Calculated properties

| crystal | symmetry | method | volume [Å³ per atom] |
|---|---|---|---|
| Mg2Hg2SeTe3 | P3m1 | r2SCAN meta-GGA | 33.2 |